Formula, System, Functional, Wiberg index of the scissile Si–Si bond to the leaving group, IAO net charge q(Si) of the central atom [e], IAO-derived partial atomic charge on the Si being displaced [e], Wiberg index for the partially formed Si-O bond
"transition state in the aqueous cleavage of the Si-Si bond of Si(OH)-Si at a corner of a ten-atom cage cut from silicon and capped with H, as on a (111) face (a cluster model of silicon) by acid hydrolysis with H3O⁺", "3 further explicit waters, etchant at 1 mol/L, direct path with no adduct; at this point: Si-O forms, Si-Si breaks and 3 H transfers", ωB97M-V/SMD//B3LYP-D4, 0.06, 1.04, -0.31, 0.71